DFT results

We ran r2SCAN+rVV10, with faces that PET-OMat relaxed and DFT didn't on kieserite-type MgSeO4·H2O and found that its formation energy of a 5 nm nanoparticle (slabs relaxed with an MLIP only) is -1.426 eV per atom.